Simulation summary

N at the Σ13 (320)[001] STGB in fcc Cu, area per solute atom of 0.69 nm² by r2SCAN (remark: this method missed its lab check) => solute trapping energy at the most stable trap site relative to an interstitial site in bulk Cu, negative if trapped -0.78 eV
carbon at the coincidence-lattice interface of copper (111) with the nitrogen-terminated (0001) face of WC-type TaN, most compressed Cu site substituted (one solute per 0.66 nm²), 4:3 commensurate cells, misorientation 30°, TaN strains -0.6% and -0.6% by r2SCAN (remark: not checked against measurements; an idealized interface, with no sites tried inside the TaN) => E<sub>seg</sub> vs. interstitial solute in bulk Cu (E<sub>seg</sub> < 0: segregation favored) -0.33 eV
N at the coincidence interface of Cu(111) with Ti-terminated TiN(111), substituting on the most open Cu site, one solute atom per 0.66 nm², matched at 4:3 surface cells, rotated by 30°, TiN strained by -2.4% and -2.4% by r2SCAN (remark: not checked against measurements; an idealized interface, with no sites tried inside the TiN; the solute relaxes over 1 Å off that site) => E<sub>seg</sub> vs. interstitial solute in bulk Cu (E<sub>seg</sub> < 0: segregation favored) -2.44 eV
H solute at the Cu(111)∥BLG coincidence-lattice interface, a single solute atom per 0.66 nm², 12:13 in-plane cell ratio, misoriented by 16.1°, graphene strained -1.5%/-1.5% by rev-vdW-DF2 (remark: not checked against measurements; an idealized interface, with no sites tried inside the graphene) => solute trapping energy at the most stable trap site relative to an interstitial site in bulk Cu, negative if trapped -0.61 eV
O at the coincidence-site interface formed by Cu(111) and wurtzite-type AlN(0001) with Al termination, lowest-energy interstitial site, 1 solute per 0.72 nm², 13:9 surface-cell coincidence, twist 13.9°, AlN strain -2.2% and -2.2% by r2SCAN (remark: not checked against measurements; an idealized interface, with no sites tried inside the AlN) => E<sub>seg</sub> vs. interstitial solute in bulk Cu (E<sub>seg</sub> < 0: segregation favored) -2.54 eV